Q: What does r²SCAN+rVV10 give for the reaction Si-O + HF → Si-F + H-O of one molecule with one Si-O bond in low-density amorphous form of SiO<sub>2</sub> (one scissile bond of 1.62 Å selected for a low-lying transition state, with 4 O around the target Si and 2 Si around the leaving O, whose other bond is at 129° to it) (remark: the glass is a bond-switching model; the attacked bond doesn't fully break)?
A: The ZPE of the transition state minus that of the free gas and the empty glass is -0.01 eV and the zero-point energy correction to the reaction energy (relative to the free gas and the empty glass) is 0.11 eV.

Q: What does dielectric-dependent range-separated hybrid r²SCAN give for Bi_ad on free-standing ML 2H-MoTe<sub>2</sub> (remark: the defect holds the carrier little better than the perfect sheet does; such values missed their lab check)?
A: The acceptor ionization energy (-1/0) is 1.85 eV, the charge-state transition level (-1/0) under the CBM is 0.05 eV and the ε(0/-1) − E<sub>vac</sub> is -3.55 eV.

Q: What does rev-vdW-DF2 give for H loss from cyclo[C(CHCH<sub>2</sub>)CHCHCHCH]* to the surface, giving cyclo[C(CCH<sub>2</sub>)CHCHCHCH]* + H*, on Al/Ir-terminated IrAl(110) (remark: this method missed its lab check)?
A: The E<sub>a</sub> from the adsorbed reactant is 1.03 eV.

Q: What does DFT (PBEsol) give for a 5-atom Ag cluster on bare β-Mo<sub>2</sub>N(001) (adsorbed without reacting with the surface) (remark: the same calculation in r2SCAN+rVV10 missed its lab check)?
A: The energy of the heaped or upright form less the flat-lying form is 1.80 eV.

Q: What does ωB97M-V/C-PCM//B3LYP-D4 give for the aqueous cleavage of the Ge-Si bond of Ge(SiH3)2F-SiH3 (a cluster model of SiGe) by OH⁻ (3 further explicit waters, etchant at 1 mol/L, associative path) (remark: this method missed its lab check; ωB97M-V's barriers for Ge and SiGe are far above those from measured etch rates)?
A: The ΔG‡ at 25 °C (maximum rise in G from the reactants or any prior minimum) is 118.4 kJ mol⁻¹ and the per-bond log10 TST rate (rate in s⁻¹) for 1 M etchant at T = 25 °C is -7.9.

Q: What does TASK give for an O vacancy with 2 N in place of 2 O beside it near the interface of amorphous SiO2 on amorphous InGaZnO4 (model 2) (0.5 Å into the amorphous InGaZnO4 from interface 2) (remark: one site in one model; a metastable level in HSE06; the glass itself may hold the carrier; includes a wider rearrangement of the stack; the same calculation in HSE06 missed its lab check)?
A: The (+1/0) charge transition level above the VBM of amorphous InGaZnO<sub>4</sub> is 0.43 eV.

Task: estimate the RPBE on r²SCAN geometries result for Pt diffusion by exchange with a vacancy in WSi<sub>2</sub> (space group I4/mmm) (substituting for W, as a complex with a vacant W site) (remark: not checked against measurements; an upper bound; activation energies built on it missed their lab check).
Answer: migration barrier within the (001) plane 6.24 eV, upper bound on the barrier to 3D long-range migration, E<sub>m</sub> 7.12 eV and highest saddle-point energy for solute jumps, relative to the most stable solute–vacancy pair 2.79 eV

Task: estimate the optB88-vdW//rev-vdW-DF2 result for the reaction CCCH2O* → CH2CC* + O* on Cu(111) (remark: the same calculation in rev-vdW-DF2 missed its lab check).
Answer: E<sub>a</sub> from the adsorbed reactant 0.76 eV

Q: What does DFT-LDA give for Pbcn-phase HfO<sub>2</sub> with Sc and Nb substituting 6.25% and 6.25% of the cations, respectively (fully relaxed Hf<sub>28</sub>Sc<sub>2</sub>Nb<sub>2</sub>O<sub>64</sub> supercell, one special quasi-random structure) (remark: not checked against measurements)?
A: The E − E_Pca2_1 is 114.1 meV per formula unit.

Q: What does DFT (PBEsol) give for polar orthorhombic (Pca21) Hf0.5Zr0.5O2 with Lu on 12.5% of the cation sites and compensating vacancies on 3.12% of the O sites (stress-free, one quasi-random Hf14Zr14Lu4O62 cell, single domain, axis 1 the long one and 3 along the polarization as counted from fluorite) (remark: not checked against measurements)?
A: The e31 is 0.27 C m⁻², the e32 is -0.99 C m⁻², the e15 is 0.24 C m⁻² and the e24 is 0.79 C m⁻².

Q: What does ωB97X-D3(BJ) give for gaseous B(CH2SiMe3)Cl2⁺ (doublet, cation of: dichloro(trimethylsilylmethyl)borane)?
A: The B–C interatomic distance (central atom to ligand) is 1.577 angstrom, the min. B-Cl distance (centre to ligand) is 1.718 angstrom, the maximum centre-to-ligand B–Cl distance is 1.765 angstrom, the smallest C–B–Cl valence angle is 117 degrees, the widest C–B–Cl angle is 123 degrees and the bond angle ∠(Cl–B–Cl) is 120 degrees.

Task: estimate the ωB97M-V//ωB97X-D3(BJ) result for the gas-phase dissociative electron attachment e⁻ + SiMe2(SH) → SiMe2⁻ + SH (remark: not checked against measurements).
Answer: minimum energy thermochemically required for the reaction at 0 K 2.42 eV

Q: What does HSE06 on r²SCAN geometries give for an In atom (neighbours O at 2.08, 2.13, 2.16, 2.20 and 2.23 Å; nearest metal In at 3.08 Å; 4.96 Å from the defect) at an O vacancy holding one H (charge 0; as H on metal; the missing O was bonded to 3 In; nearest metals In at 2.1 Å, In at 2.5 Å, In at 2.5 Å, In at 3.3 Å and In at 3.6 Å) in In<sub>2</sub>O<sub>3</sub> in the amorphous phase (remark: not checked against measurements; a learned potential made the glass; it may ionize in a larger cell; this method's Ga and In couplings were 30 to 70% too small in two measured radicals; the isotropic part lacks core polarization; this form is never the stable one in HSE06)?
A: The ¹¹⁵In Fermi contact hyperfine coupling is 96.0 MHz, the principal ¹¹⁵In hyperfine coupling constant of least magnitude is 92.0 MHz, the principal hyperfine parameter A<sub>ii</sub> of ¹¹⁵In (second largest in magnitude) is 93.0 MHz and the strongest principal hyperfine coupling to the indium-115 nucleus is 102 MHz.

Task: estimate the RPBE on rescaled r²SCAN geometries result for a suspended 0.49 nm diameter [110]-oriented nanowire of RuAl (space group Pm-3m) (modeled as a periodic Al<sub>3</sub>Ru<sub>3</sub> cell of 6 atoms) (remark: not checked against measurements; partly reconstructed from the ideal cut).
Answer: energy per atom relative to the bulk crystal at 0 K 1.710 eV atom⁻¹ and energy relative to bulk, normalised to the nominal surface area (T = 0 K) 2.47 J m-2

Q: What does DFT (PBEsol) give for vacancy-compensated 12.5 cation% La-doped ZrO<sub>2</sub> in the polar Pca21 structure (3.12% of O sites vacant, layer-by-layer dopant filling of adjoining cation planes stacked along a) (mechanically free, Zr<sub>28</sub>La<sub>4</sub>O<sub>62</sub> cell, monodomain, long axis as 1, polarization as 3, sign of P taken from the fluorite reference) (remark: not checked against measurements; a more distorted form of the stress-free polar phase is lower)?
A: The piezoelectric strain constant d<sub>33</sub> is -0.6 pm/V, the piezoelectric strain constant d<sub>31</sub> is 0.0 pm/V, the piezoelectric strain constant d<sub>32</sub> is -8.4 pm/V, the piezoelectric strain constant d<sub>15</sub> is -3.6 pm/V, the piezoelectric strain constant d<sub>24</sub> is 5.4 pm/V and the piezoelectric strain coefficient d33,f of a laterally clamped film, along c is -2.95 pm/V.

Q: What does LAK ΔSCF on r²SCAN geometries give for an O atom (neighbours Ga at 1.84 Å (which has 4 O), Zn at 1.89 Å (2 O), Zn at 1.98 Å (4 O); 3.25 Å from the defect) at an O vacancy holding one H (charge +1; as H on metal; the missing O was bonded to 1 Ga and 2 Zn; nearest metals Zn at 1.8 Å, Zn at 2.6 Å, Ga at 3.5 Å, Zn at 3.6 Å and Zn at 3.6 Å) in InGaZnO<sub>4</sub> in the amorphous phase (remark: not checked against measurements; a learned potential made the glass; includes a lasting rearrangement of the glass; without the cell's charged background, about 0.2 eV higher per unit of positive charge)?
A: The O 1s core-level shift (CLS) from the mean O binding energy in the pristine film is 0.76 eV.

Task: estimate the transition-state theory on r²SCAN+rVV10 result for the reaction EtOH → C2H5O* + H* (by C-H scission; EtOH = ethanol) on clean Pt(111) (surface cell area 1.07 nm², p = 10 Pa) (remark: this method missed its lab check on sticking probabilities; assumes that the H is carried off; its electronic state is in doubt).
Answer: log10 of the site-normalised net rate (s⁻¹) at 150 °C, parallel reactions not considered 4.4, log10 of the site-normalised net rate (s⁻¹) at 250 °C, parallel reactions not considered 3.9, log10 of the site-normalised net rate (s⁻¹) at 350 °C, parallel reactions not considered 3.6 and log10 of the site-normalised net rate (s⁻¹) at 450 °C, parallel reactions not considered 3.3

Q: What does ωB97X-D3(BJ) give for gaseous SiCl(OEt)⁻ (doublet, anion of: chloro(ethoxo)silicon)?
A: The Si–Cl distance is 2.274 angstrom, the Si–O distance is 1.714 angstrom and the θ(Cl–Si–O) is 98 degrees.

Q: What does r²SCAN+rVV10 give for regular network Al-O bond near the interface of a-Al<sub>2</sub>O<sub>3</sub> with an a-ZrO<sub>2</sub> overlayer (1.0 Å into the amorphous Al2O3 from interface 1, total charge 0, reaction: among the atoms of Al-O + HF, a step that breaks Zr-F, Zr-F, O-Al, O-H and Al-O and forms O-H, Al-F and Al-F) (remark: one path at one site in one model; an end point may not be fully relaxed; not checked against measurements)?
A: The energy of reaction (final minus initial state) is -0.15 eV.

Q: What does r²SCAN + harmonic transition-state theory give for vacant O site near the boundary between non-crystalline HfO<sub>2</sub> and non-crystalline InGaZnO<sub>4</sub> (0.5 Å into the amorphous InGaZnO4 from interface 2, total charge +1, reaction: H in the O vacancy → the vacancy + H on a nearby anion) (remark: one path at one site in one model; only H's modes are counted; no tunnelling; not checked against measurements)?
A: The KIE (k<sub>H</sub>/k<sub>D</sub>) of the forward reaction at 125 °C is 1.6 and the KIE (k<sub>H</sub>/k<sub>D</sub>) of the forward reaction at 400 °C is 1.5.

Q: What does PW6B95-D3(BJ)//ωB97X-D3(BJ) give for the gas-phase protolysis Mo(CH2CHCH2)Cp(CO)2 + CH3OH → Mo(CH2CHCH2)(CH3O)(CO)2 + CpH (remark: the same calculation in ωB97M-V missed its lab check on transition metals' reaction enthalpies)?
A: The ΔH<sub>rxn</sub> at 298 K is 152.5 kJ mol⁻¹.

Q: What does r2SCAN meta-GGA give for NiSi (space group Pnma) (MnP structure, setting with c > a > b, under uniaxial compressive stress along [010])?
A: The transverse strain perpendicular to the loading direction and to [100] at 6% compressive strain is 2.7 %.

Task: estimate the LAK on r²SCAN geometries result for an O atom (bonded to 3 Ga; 2.95 Å from the defect) at interstitial H (charge -1; as H on metal; nearest metals Ga at 1.6 Å, Ga at 2.5 Å, In at 2.7 Å, Ga at 2.9 Å and Ga at 3.4 Å) in amorphous oxide with a metal composition of In:Ga:Zn = 1:4:1 (remark: such values missed their lab check; a learned potential made the glass; usually not the lowest form at this charge).
Answer: ¹⁷O quadrupolar coupling constant C_Q 5.31 MHz

Task: estimate the transition-state theory with Eckart tunneling on PBE0-D3(BJ)//ωB97X-D3(BJ) result for the gas-phase protolysis WOCl4 + (CH3)2NNH2 → WO(CH3N(CH3)NH)Cl3 + HCl (remark: the same calculation in ωB97M-V missed its lab check on rates; overstated, as the saddle lies below the reactants).
Answer: log10 rate constant (cm3 molecule-1 s-1, 100 °C, high-P limit) -12.0, log10 rate constant (cm3 molecule-1 s-1, 200 °C, high-P limit) -12.7, log10 rate constant (cm3 molecule-1 s-1, 300 °C, high-P limit) -13.2 and log10 rate constant (cm3 molecule-1 s-1, 400 °C, high-P limit) -13.5